DFT results

[PBE+D3(BJ)] In2Ga2SSe3 in Cm: mean layer spacing = 8.086 Å